According to HSE, a (100)-oriented surface of In2BaTe4 (I422, tetragonal) (12.7 Å film) has an ionization energy of 6.0 eV.
According to r²SCAN, the (010) surface of Mg2HgS3 (Fdd2) (6.1 Å film) has an ionization energy of 6.3 eV.
According to GGA-PBEsol, an atomically thin sheet of TiHf2Se6 has an ionization energy of 5.6 eV.
At the SG4 level, the (100) surface of SrAuP (I41md) (4.3 Å film) shows an ionization energy of 1.9 eV.
At the LAK level, a (11-20)-oriented surface of BaLiP (P-6m2, hexagonal) (17.5 Å film) shows an ionization energy of 2.9 eV.
According to GGA-PBEsol, a slab model of the (11-20) surface of TlScGeCl6 (about 10 Å thick (on the ordered crystal's own axes), with F for the outermost Cl) has an ionization energy of 6.4 eV.
According to rVV10, an atomically thin sheet of Pt3V2S3Se7 (Cm, monoclinic) (2 layers) (remark: doubtful) has an ionization energy of 5.2 eV.
At the r²SCAN level, a slab model of the (11-20) surface of BiSr2I (about 10 Å thick (on the ordered crystal's own axes), with Sb for the outermost Bi) shows an ionization energy of 3.8 eV.
According to HSE, a (11-20)-oriented surface of SnPb4S5 (R-3m, rhombohedral) (6.2 Å film) has an ionization energy of 4.4 eV.
According to r2SCAN+SOC, a (11-20)-oriented surface of CuSrAs (P-6m2, hexagonal) (10.4 Å film) has an ionization energy of 3.3 eV.
At the HSE level, a slab model of the (100) surface of InTlSe (about 11 Å thick (on the ordered crystal's own axes), with Cs for the outermost Tl) shows an ionization energy of 2.2 eV.
According to GGA-PBEsol, a (0001)-oriented surface of ScNa3Br6 (P-31c, trigonal) (19.4 Å film) has an ionization energy of 7.5 eV.
According to TASK, an atomically thin sheet of GaInSeTe (P3m1, trigonal) (1 layer) (remark: doubtful) has an ionization energy of 5.5 eV.
At the HSE06+D3(BJ) level, an atomically thin sheet of HfSSe (C2/m, monoclinic) (3 layers) shows an ionization energy of 6.4 eV.
According to HSE, a (110)-oriented surface of La2MgO4 (Cmce, orthorhombic) (7.5 Å film) has an ionization energy of 5.4 eV.
According to r2SCAN+rVV10, a (100)-oriented surface of Bi2Co2TaSc (Pmn21, orthorhombic) (6.4 Å film) has an ionization energy of 4.2 eV.
At the TASK level, a (100)-oriented surface of Al2SrTe4 (I422, tetragonal) (12.3 Å film) shows an ionization energy of 5.9 eV.
At the DFT-LDA level, a (110)-oriented surface of Sn2PbSSe2 (I4/mmm, tetragonal) (8.9 Å film) shows an ionization energy of 4.3 eV.
According to r²SCAN, a (100)-oriented surface of TiMgLi2O4 (I-4m2, tetragonal) (10.1 Å film) has an ionization energy of 5.9 eV.
According to r²SCAN, a (110)-oriented surface of Zn2Cs2STe2 (C2/m, monoclinic) (4.1 Å film) has an ionization energy of 4.3 eV.
At the BEEF-vdW level, a (010)-oriented surface of Ga2Si2O7 (P21/c, monoclinic) (9.4 Å film) shows an ionization energy of 8.0 eV.
At the r²SCAN level, a (100)-oriented surface of IrCuS2 (P21/m, monoclinic) (11.8 Å film) shows an ionization energy of 5.4 eV.
At the r2SCAN+rVV10 level, the (010) surface of Sr2FeNbO6 (P21/c) (8.3 Å film) (remark: not the ground state) shows an ionization energy of 5.3 eV.
At the DFT-LDA level, an atomically thin sheet of ScI3 (R-3, rhombohedral) (1 layer) shows an ionization energy of 6.5 eV.